Computed values

1. delafossite ScAgO2 (R-3m), (11-20) surface, 8.0 Å film: DFT-HSE06 valence band maximum below the vacuum level 5.5 eV
2. AuZn₂Ga(110) (P4/mmm, no. 123), 9.8 Å thick film: DFT (LDA) average DOS within approximately ±0.2 eV of the Fermi level 0.257 states/eV per atom
3. Mn₂Ag₂AlS₆(110) (C2/m, no. 12), 9.7 Å thick film: DFT-r2SCAN maximum spin magnetic moment on a single atom 3.581 Bohr magnetons
4. RhPd₄Pt₄ (Cm, no. 8): optB86b-vdW (remark: doubtful: it includes the strain energy of another functional's geometry) enthalpy of mixing ΔH_mix from the I4/mmm end members RhPt₈ and RhPd₈ -21.23 meV/atom
5. Ag₂V₃S₆Te(10-10) (P-62m, no. 189), 14.1 Å thick film: DFT-r2SCAN specific surface energy 1.0 J m-2
6. Sr₂ZnSb₂ (Ibam, no. 72), Sn on the Sb site (Sn_Sb), substituted fraction x = 1/12: DFT-r2SCAN ΔE_sub 1.5 eV
7. Hf4TiCrC4 (C2/m), neutral C vacancy (next to 1 Cr, 3 Hf and 2 Ti), 30-atom cell: DFT-HSE06 average DOS within approximately ±0.4 eV of the Fermi level 0.435 states/eV per atom
8. Cs2SeF2Cl4 (I4/mmm), Br substituting for Cl, 1 in 16: DFT-HSE06 unit-cell parameter a 7.314 angstrom, lattice parameter c 10.36 angstrom, mean distance between the dopant and the closest atom 2.583 angstrom, per-atom volume change ΔV/V0 0.861 %
9. Zr5MoRh4 (P4/mmm), (110) surface, 4.7 Å film: PET-OMat-S (machine-learned potential) specific surface energy 1.5 J m-2
10. CaTcF6 (Fm-3m), (001) surface, 8.3 Å film: DFT (LDA) average DOS within approximately ±0.2 eV of the Fermi level 1.903 states/eV per atom
11. LaSc₂Rh₉ (C2/m, no. 12), Co on the Rh site (Co_Rh) (12-fold site), substituted fraction x = 1/27: DFT-PBEsol ΔE_sub 0.4 eV
12. VMoNi₁₂In₂ (I4/mmm, no. 139): vdW-DF3-opt2 calculated VBM–CBM gap 0.0 eV